hydroxylated monoclinic HfO2(-111), with 2.3 terminal OH and 2.3 bridging OH per nm², surface Hf atom (bonded to 7 O; 1.9 Å below the adsorbate-free surface's top heavy atom) beside reacted ClF3 (split into ClF2 (on Hf) and F (on Hf)), coverage 0.76 per nm²
functional: PBEsol ΔSCF on r²SCAN+rVV10 geometries
remark: its lab check passed, but had no case like this; other products may be lower; less sure for a transition metal in a compound
XPS chemical shift of Hf 4f7/2 from the substrate component: 0.15 eV